{"compound": "Cu-terminated C2/m CuAl(100) with a flat, clean surface", "system": "cut with its top layer 0.14 Å above the next (Al) layer, primitive surface cell, cell with β = 125°", "method": "r2SCAN + Boltzmann transport", "remark": "this method missed its lab check on pure metals", "surface diffuseness 1 − p (0 = fully specular)": 0.257, "one surface's contribution to (ρ − ρ0)d in a thick film, averaged over all current directions [μΩ cm nm]": 5.25, "surface-scattering contribution to the resistivity–thickness product per surface, thick-film limit, current along [010] [μΩ cm nm]": 3.61, "surface-scattering contribution to the resistivity–thickness product per surface, thick-film limit, current along [001] [μΩ cm nm]": 6.86, "surface diffuseness 1 − p of the unrelaxed structure (0 = fully specular)": 0.285, "fully diffuse value of one surface's contribution to (ρ − ρ0)d in a thick film [μΩ cm nm]": 20.40}
{"compound": "fcc Rh(111) substrate with a thin melt-and-quench SiOCH coating", "system": "surface cell of 100 Å², layer of 55 atoms/nm², ensemble average over 2 samples", "method": "LAK + Boltzmann transport", "remark": "the same calculation in r2SCAN missed its lab check; a learned potential made the layer", "surface diffuseness 1 − p (0 = fully specular)": 0.887, "Δρ·d per surface, thick-film limit [μΩ cm nm]": 4.59}